The (001) facet of rock-salt MgS (t_film = 12.9 Å) was studied in GGA-PBEsol, where its electron affinity (EA) equals 2.80 eV.

Within GGA-PBE, cubic LiNaSe (F-43m, no. 216) (remark: without LO-TO splitting) is found to have a highest Γ-point phonon frequency of 235 1/cm.

Within GGA-PBEsol, orthorhombic CoFe5Ni2 (Cmm2, no. 35) is found to have a DOS within ~0.2 eV of E_F of 1.035 states/eV per atom, an electron spin polarization in an energy window around E_F of -16.64 % and a maximum atom-resolved spin moment of 2.538 Bohr magnetons.

Within MACE-MPA-0 (machine-learned potential), trigonal C2N4NbTa4V (P3m1, no. 156) is found to have a bulk modulus B of 320 GPa.

Ge substituting for Ga in GaAl2P3 (P3m1) (25% Ge) was studied in r²SCAN (remark: doubtful), where its net spin magnetic moment per cell equals 0.444 Bohr magnetons and its maximum atom-resolved spin moment equals 0.068 Bohr magnetons.

The (100) facet of orthorhombic NiSi (Pmmn, no. 59) (t_film = 13.3 Å) was studied in optB88-vdW (remark: doubtful: it includes the strain energy of another functional's geometry), where its surface formation energy equals 1.57 J m-2.

Within GGA-PBEsol, the (11-20) facet of trigonal AsGa3P2 (P3m1, no. 156) (t_film = 3.9 Å) is found to have a surface formation energy of 0.64 J m-2.

Within HSE, a sheet of MoWSe4 is found to have a calculated width of the largest electronic gap close to E_F of 2.099 eV and a calculated energy gap between occupied and unoccupied states of 2.099 eV.

Al3P2As (Imm2) was studied in HSE06@PBE, where its calculated lowest direct band-gap energy E_dir equals 2.282 eV.

monoclinic GeO8Si2Sn (C2, no. 5) was studied in MACE-MPA-0 (machine-learned potential), where its bulk modulus B equals 18 GPa.

The (110) facet of zinc-blende GaN (F-43m, no. 216) (t_film = 6.4 Å) was studied in PBE0@PBE, where its ionisation energy equals 7.06 eV. In the lab, GaN (P63mc) shows an ionisation energy of 7.5 eV (p-type; sum of electron affinity and band gap).

Within PET-OMat-S (machine-learned potential), orthorhombic CuHgI4Li (P222, no. 16) is found to have a polycrystalline shear wave velocity of 1.136 km/s and an elastic-constant Debye temperature T_D of 114.0 K.